Simulation summary

formula & space group & case & method & remark & result \\
\hline
gallium nitride & - & V_N–Li_Ga complex, charge -1, atom: N with 3 Ga at 1.88 to 1.90 Å and 1 Li at 1.95 Å, 2.0 Å from the defect & PBEsol ΔSCF on r²SCAN geometries & such values missed their lab check & ΔEB(N 1s) relative to the perfect crystal -1.31 eV \\
C & Fd-3m & N on C's site next to Sn on C's site, charge +1, atom: N with 3 C at 1.51 Å and 1 Sn at 1.91 Å, part of the defect & HSE06 ΔSCF on r²SCAN geometries & such values missed their lab check; one k-point can split like atoms by about 0.3 eV & N 1s core-level shift with respect to N_C in the +1 charge state -1.42 eV \\
AlN(0001) with 75% OH and 25% H2O on the top-layer Al sites & - & N atom (in C2H8N, which has no bond to the surface; bonded to 2 H and 2 C; donating 2 H bonds to O) of reacted HNMe2 (turned into C2H8N (with H from the slab, with no bond to the surface)), coverage 1.00 per nm² & r²SCAN ΔSCF on r²SCAN+rVV10 geometries & not checked against measurements; the slab has an unscreened polarization field; the surface is metastable, as it has a lower form; other products may be lower & N 1s core-level shift with respect to N with H and 2 C neighbors in free HNMe2 1.50 eV; initial-state part of the N 1s shift (relative to N bonded to H and 2 C in gaseous HNMe2) 2.79 eV; final-state (screening) part of the N 1s shift (relative to N bonded to H and 2 C in gaseous HNMe2) -1.29 eV \\
hydroxylated monoclinic ZrO2(-111), with 4.5 bridging OH per nm² & - & N atom (bonded to N) of intact adsorbed N2O, coverage 0.75 per nm² & PBEsol ΔSCF on r²SCAN+rVV10 geometries & not checked against measurements; less sure, as electrons probably drifted into a level that the hole pulls down & BE(N 1s) − BE(N 1s, N bonded to N in N2O gas) -1.70 eV \\
hexagonal boron nitride & - & H_i–V_B complex, at the measured lattice, charge -2, atom: N with 2 B at 1.38 Å, 1.5 Å from the defect & r²SCAN ΔSCF & such values missed their lab check & ΔEB(N 1s) relative to the perfect crystal -4.46 eV; initial-state term of ΔEB(N 1s) (defective minus perfect crystal) -4.20 eV; ΔEB(N 1s) due to final-state effects (vs. the pristine host) -0.26 eV \\
bare (0001) face of beta-Si3N4 & - & N atom (bonded to 2 C and Zr, and to Si of the surface; one of 3 alike) of intact adsorbed Zr(NEtMe)4, coverage 0.67 per nm² & r²SCAN ΔSCF on r²SCAN+rVV10 geometries & not checked against measurements; the surface is metastable, as it has a lower form; partly dissociated, with a bond stretched by over 18% & N 1s core-level shift (CLS) referenced to N bonded to 2 C and Zr in a free Zr(NMeEt)4 molecule 1.86 eV; initial-state part of the N 1s shift (relative to N bonded to 2 C and Zr in gaseous Zr(NEtMe)4) 2.77 eV; final-state (screening) part of the N 1s shift (relative to N bonded to 2 C and Zr in gaseous Zr(NEtMe)4) -0.91 eV \\
(101)-oriented α-cristobalite SiO2 with a single-silanol surface concentration of 4.9 × 10¹⁴ cm⁻² & - & N atom (in C5H12CuNO; bonded to 3 C and Cu) of the adsorbed product of the step O-H* + Cu(dmap)2 → O-Cu(dmap)* + Hdmap (dmap = 1-dimethylamino-2-propoxo), coverage 0.61 per nm² & HSE06 ΔSCF on r²SCAN+rVV10 geometries & not checked against measurements; the product may have lower forms & N 1s core-level shift with respect to N bound to 3 H atoms in gaseous NH3 0.87 eV \\
H/Ru(0001) (1 ML, fcc hollow) & - & N atom (in C8H23N2Si; bonded to 2 C and Si) of reacted SiH2(NEt2)2 (turned into C8H23N2Si (with H from the slab, on Ru)), coverage 0.63 per nm² & PBEsol ΔSCF on r²SCAN+rVV10 geometries & not checked against measurements; other products may be lower & core-level N 1s binding-energy shift (relative to N bonded to 2 C and Si in gaseous SiH2(NEt2)2, after adding the adsorbate-free surface's work function) -0.03 eV \\
adsorbate-free Co (0001) facet & - & N atom (bonded to 2 H and C, and to Co of the surface) of intact adsorbed BuNH2, coverage 1.19 per nm² & RPBE ΔSCF on r²SCAN+rVV10 geometries & not checked against measurements & core-level N 1s binding-energy shift (relative to N bonded to 2 H and C in gaseous BuNH2, after adding the adsorbate-free surface's work function) -0.23 eV \\
Si3N4/Al0.25Ga0.75N (polar faces) & - & N atom (bonded to 2 Si at 1.73 to 1.74 Å and 1 Ga at 1.88 Å; 2.9 Å from the defect's centre; 1.1 Å into the amorphous Si3N4 from the interface at the metal face (0001) of Al0.25Ga0.75N) at an N dangling bond (backed by two Si and one Ga) (charge -1; 1.3 Å into the amorphous Si3N4 from the interface at the metal face (0001) of Al0.25Ga0.75N) in a stack & PBEsol ΔSCF on HSE06 geometries & atoms' shifts narrowly missed their lab check; one small model of the interface & N 1s binding energy shift with respect to the same atom without the defect -0.52 eV; N 1s initial-state shift referenced to the same atom without the defect -0.49 eV; final-state contribution to the N 1s core-level shift relative to the same atom without the defect -0.03 eV \\
SiO2 on the polar faces of Al0.25Ga0.75N & - & N atom (bonded to 1 Al at 1.87 Å and 3 Ga at 1.92 to 1.95 Å; 3.1 Å from the defect's centre; 3.9 Å into the Al0.25Ga0.75N from the interface at the metal face (0001) of Al0.25Ga0.75N) at a Ga dangling bond (backed by three N) with Si in place of the Ga (charge +1; spin moment 1 μB; 0.8 Å into the Al0.25Ga0.75N from the interface at the metal face (0001) of Al0.25Ga0.75N) in a stack & HSE06 ΔSCF & atoms' shifts narrowly missed their lab check; one small model of the interface; the mean of any spin-split line & N 1s binding energy minus its average over interior sites of the Al0.25Ga0.75N without the defect 0.43 eV \\
hydroxylated (001) surface of monoclinic HfO2 with 7.6 bridging OH groups per nm² & - & N atom (in C12H29N3Ta; bonded to 2 C and Ta) of the adsorbed product of the step O-H* + Ta(NtBu)(NEt2)3 → O-Ta(NtBu)(NEt2)2* + HNEt2, coverage 0.95 per nm² & PBEsol ΔSCF on r²SCAN+rVV10 geometries & not checked against measurements; the product may have lower forms & N 1s XPS binding-energy shift relative to the N with 2 C neighbours and one Ta neighbour in gas-phase Ta(NtBu)(NEt2)3 -0.26 eV \\
bare non-crystalline Al2O3 & - & N atom (bonded to 2 C, and to Al of the surface) of intact adsorbed pyridine, coverage 0.90 per nm² & HSE06 ΔSCF on r²SCAN+rVV10 geometries & not checked against measurements; one small patch, and a learned potential made the glass; a bond of the surface opens; less sure, as electrons probably drifted into a level that the hole pulls down & N 1s binding energy shift referenced to N bonded to 2 C in gaseous C5H5N 2.24 eV \\
Ir(111), with a quarter layer of O in fcc hollows (2×2) & - & N atom (bonded to 3 C and Al) of intact adsorbed AlH3(NMe3), coverage 0.98 per nm² & r²SCAN ΔSCF on r²SCAN+rVV10 geometries & not checked against measurements; at best metastable, as a reacted form is lower & core-level N 1s binding-energy shift (relative to N bonded to 3 C and Al in gaseous AlH3(NMe3), after adding the adsorbate-free surface's work function) -1.52 eV; initial-state part of the N 1s shift (relative to N bonded to 3 C and Al in gaseous AlH3(NMe3), after adding the adsorbate-free surface's work function) 0.28 eV; final-state (screening) part of the N 1s shift (relative to N bonded to 3 C and Al in gaseous AlH3(NMe3), after adding the adsorbate-free surface's work function) -1.80 eV \\
SiO2 on the Si3N4 substrate & - & N atom (bonded to 1 N at 1.49 Å, 2 Si at 1.81 to 1.88 Å and 1 Al at 1.97 Å; bonded to the added Al; 2.7 Å into the amorphous Si3N4 from the interface) at a Si dangling bond (backed by three N) with Al in place of the Si (charge +2; 1.4 Å into the amorphous Si3N4 from the interface) in a stack & HSE06 ΔSCF & atoms' shifts narrowly missed their lab check; one small model of the interface; atoms move off their sites & N 1s XPS peak shift toward higher binding energy from the average position inside the amorphous Si3N4 before the defect is introduced 3.76 eV \\
Si3N4 on the polar faces of GaN & - & N atom (bonded to 2 Si at 1.67 to 1.74 Å and 1 Ga at 1.97 Å; 2.7 Å from the defect's centre; 1.2 Å into the amorphous Si3N4 from the interface at the Ga face (0001) of GaN) at an N vacancy (charge +1; 3.4 Å into the amorphous Si3N4 from the interface at the Ga face (0001) of GaN) in a stack & PBEsol ΔSCF on HSE06 geometries & atoms' shifts narrowly missed their lab check; one small model of the interface & N 1s binding energy shift with respect to the same atom without the defect 0.84 eV; N 1s initial-state shift referenced to the same atom without the defect 0.98 eV; final-state contribution to the N 1s core-level shift relative to the same atom without the defect -0.14 eV \\
Si3N4 on Si(111) & - & N atom (bonded to 3 Si at 1.72 to 1.84 Å; 5.0 Å from the defect's centre; 2.9 Å into the amorphous Si3N4 from the other interface) at an N vacancy (charge +1; 4.2 Å into the amorphous Si3N4 from the interface) in a stack & HSE06 ΔSCF & atoms' shifts narrowly missed their lab check; one small model of the interface; atoms move off their sites & N 1s XPS peak shift toward higher binding energy from the average position inside the amorphous Si3N4 before the defect is introduced 1.39 eV \\
adsorbate-free Cu (111) facet & - & N atom (bonded to 2 C and As, and to Cu of the surface) of intact adsorbed As(NMe2)3, coverage 1.14 per nm² & r²SCAN ΔSCF on r²SCAN+rVV10 geometries & not checked against measurements & core-level N 1s binding-energy shift (relative to N bonded to 2 C and As in gaseous As(NMe2)3, after adding the adsorbate-free surface's work function) 0.21 eV; initial-state part of the N 1s shift (relative to N bonded to 2 C and As in gaseous As(NMe2)3, after adding the adsorbate-free surface's work function) 2.58 eV; final-state (screening) part of the N 1s shift (relative to N bonded to 2 C and As in gaseous As(NMe2)3, after adding the adsorbate-free surface's work function) -2.37 eV \\
Si(100)-(2×1), with one F on each dimer atom & - & N atom (bonded to 2 C and Sn; one of 3 alike) of intact adsorbed Sn(NMe2)4, coverage 0.85 per nm² & HSE06 ΔSCF on r²SCAN+rVV10 geometries & not checked against measurements; at best metastable, as a reacted form is lower & XPS chemical shift of N 1s relative to nitrogen bonded to 2 C and Sn in gaseous tetrakis(dimethylamino)tin 1.07 eV \\
bare InAs (110) substrate & - & N atom (in H3N2; bonded to 2 H and N, and to In of the surface) of the adsorbed product of the step N2H4 → NHNH2* + H* (N2H4 dissociates at a bond to H), coverage 0.64 per nm² & r²SCAN ΔSCF on r²SCAN+rVV10 geometries & not checked against measurements; the product may have lower forms & N 1s binding energy minus that of N bonded to 2 H and N in gaseous N2H4 -1.18 eV; N 1s chemical shift in the initial-state approximation, referenced to nitrogen bonded to 2 H and one N in the free N2H4 molecule 1.95 eV; N 1s BE shift due to final-state effects (ref. N bound to 2 H and N in N2H4 vapour) -3.13 eV \\
amorphous Al2O3 sandwiched between TiN(001) electrodes & - & N atom (bonded to 1 H at 1.04 Å and 3 Ti at 2.14 to 2.16 Å; bonded to the added H; 4.2 Å into the electrode from the electrode's other outer plane) at interstitial H (3.6 Å into the electrode from the electrode's outer plane) in a stack & r²SCAN ΔSCF & atoms' shifts narrowly missed their lab check; one small model of the interface; the stack has a lower, rebuilt form & N 1s binding energy shift with respect to the same atom without the defect 0.87 eV \\
bare Ge(100) in the p(2×2) buckled-dimer reconstruction & - & N atom (bonded to 2 C and Sn, and to Ge of the surface; one of 2 alike) of intact adsorbed Sn(NMe2)4, coverage 0.78 per nm² & PBEsol ΔSCF on r²SCAN+rVV10 geometries & not checked against measurements; at best metastable, as a reacted form is lower; less sure, as electrons probably drifted into a level that the hole pulls down & XPS chemical shift of N 1s relative to nitrogen bonded to 2 C and Sn in gaseous tetrakis(dimethylamino)tin 0.42 eV \\
SiO2/GaN (polar faces) & - & N atom (bonded to 4 Ga at 1.91 to 1.99 Å; 2.1 Å from the defect's centre; 1.5 Å into the GaN from the interface at the Ga face (0001) of GaN) at a Ga dangling bond (backed by three N) with added O (charge -1; 0.2 Å into the GaN from the interface at the Ga face (0001) of GaN) in a stack & PBEsol ΔSCF on HSE06 geometries & atoms' shifts narrowly missed their lab check; one small model of the interface & N 1s binding energy shift with respect to the same atom without the defect -0.85 eV; N 1s initial-state shift referenced to the same atom without the defect -1.01 eV; final-state contribution to the N 1s core-level shift relative to the same atom without the defect 0.16 eV \\
hydroxylated (010) face of beta-Ga2O3 bearing 5.8 terminal and 5.8 bridging OH groups per square nanometer & - & N atom (in C11H25HfN3; bonded to 2 C and Hf) of reacted HfCp(NMe2)3 (turned into C11H25HfN3 (with H2 from the slab, on O)), coverage 0.73 per nm² & PBEsol ΔSCF on r²SCAN+rVV10 geometries & not checked against measurements; other products may be lower & N 1s binding-energy shift relative to gas-phase HfCp(NMe2)3 (N bonded to 2 C and Hf), averaged over 3 atoms of this kind 0.12 eV \\